DFT results

Q: What does GGA-PBE give for Mn4Co4PbSi3 (space group No. 6)?
A: The cell volume per atom is 13.2 Å^3/atom.

Task: estimate the PET-MAD-S 1.6 (machine-learned potential) result for TiWAlC (space group No. 187) (ordered P-6m2 structure with 33% unlike-atom pairs).
Answer: cell volume per atom 13.4 Å^3/atom